Computed values

GGA-PBE gives TaNb3P4 [C2] (remark: doubtful) a computed HOMO-LUMO gap of 0.126 eV.
GGA-PBEsol gives the (010) surface of TiPdSi2 [P21/m] (7.0 Å film) a surface energy of 1.58 J m-2.
GGA-PBEsol predicts that the (11-20) facet of AgCrS2 [R3m] (6.9 Å thick) has an EA of 4.72 eV.
HSEsol predicts that an aluminum-on-tin substitution (site 2 of 3) in Ge2Sn3SiN8 [Pm] (1/6 substitution) (remark: doubtful) has a net spin magnetic moment per cell of 1 μ_B.
revPBE gives the (010) surface of WP2 [Cmc21] (5.6 Å film) a WF of 4.86 eV.
GGA-PBEsol gives a thallium-on-germanium substitution in a sheet of GeSe (Tl doping level: 12.5%) a computed maximum gap around the Fermi energy of 0.540 eV and a computed HOMO-LUMO gap of 0.000 eV.
rev-vdW-DF2 gives a two-dimensional structure of PbSe [Cmcm] (number of layers: 3) a mean nearest-neighbour distance of 2.834 Å, a distance between the outermost atomic planes of 14.88 Å and a mean interlayer distance of 6.018 Å.
r²SCAN predicts that the (100) facet of GaAl2N2As [I-4m2] (10.1 Å thick) has a computed Eg of 0.00 eV.
GGA-PBE predicts that a gallium-on-silicon substitution (next to 3 Hf, 4 Ir and 3 Si) in HfIrSi2 [Pmn2_1] (1/16 substitution) has an a-axis lattice constant of 4.037 Å, a lattice parameter b of 5.798 Å, a c lattice constant of 5.282 Å, a ⟨dNN⟩ (dopant site, 10-fold coordination) of 2.701 Å and a change in average atomic volume of 0.404 %.
LDA gives the (11-20) facet of YCoO3 [R-3c] (10.6 Å thick) a mean nearest-neighbour distance of 1.920 Å, an extent of the slab's atomic coordinates along the surface normal of 9.846 Å and a minimum interatomic distance of 1.811 Å.
GGA-PBE gives Ru2PAs [Pmc21] a volume of 14.7 Å³ per atom.
LDA predicts that a sheet of TlGaSeTe [R3m] (3 layers) (remark: doubtful) has an IP of 3.94 eV.
PBEsol+D3 gives the (100) facet of Ga4AlSb5 [Imm2] (8.7 Å thick) (remark: doubtful: it includes the strain energy of another functional's geometry) a surface energy of 0.72 J m-2.
PBE0 predicts that the (110) facet of sinoite (Si2N2O) (4.7 Å thick) has a computed Eg (direct) of 5.779 eV.
GLLB-SC predicts that ScHO2 [Cmc2_1] has a computed Eg of 7.73 eV.
GGA-PBE gives neutral carbon on the silicon site (3-fold site) in Si2CGe [P3m1] (simulation box of 36 atoms) a DOS near EF (about ±0.4 eV) of 0.237 states/eV per atom.
PBE0 gives Mg2GeSiN4 [Pc] a computed Eg of 5.60 eV.
GGA-PBEsol gives a neutral aluminum-site vacancy in CsCl-type NiAl (simulation box of 32 atoms) a DOS near EF (about ±0.4 eV) of 0.467 states/eV per atom.
mBJ predicts that α-PbO2-type ZnF2 has a computed maximum gap around the Fermi energy of 6.721 eV and a computed HOMO-LUMO gap of 6.721 eV. When ZnF2 (P42/mnm) is measured, the band gap is 7.0 eV.
MS2 predicts that a neutral arsenic-site vacancy (site 3 of 5) in Al4BAs5 [Cm] (simulation box of 30 atoms) has a net spin magnetic moment per cell of 0.996 μ_B and a maximum spin magnetic moment on a single atom of 0.049 μ_B.
GGA-PBEsol gives the (100) facet of YSc2InN4 [I-4m2] (11.6 Å thick) a surface energy of 1.06 J m-2.
RPBE predicts that TaNbC2 [P-6m2] has a DOS near EF (about ±0.2 eV) of 0.415 states/eV per atom and an average Fermi velocity of 6.382 10⁵ m/s.
GGA-PBEsol predicts that a (110) surface slab of TiO2 (thickness of about 10 Å, with substitution of the outermost O by Se) has a near-EF spin polarization of 25.24 % and a maximum spin magnetic moment on a single atom of 0.219 μ_B.
MACE-MPA-0 (machine-learned potential) predicts that Mo2CrWB16 [P-1] has a bulk elastic modulus of 281 GPa.